Calculated properties

Task: estimate the LDA result for SnZrI4Cl2 (P-1) (remark: doubtful: it includes the strain energy of another functional's geometry).
Answer: mixing enthalpy with respect to R-3 SnZrCl6 and R-3 SnZrI6 22.45 meV per atom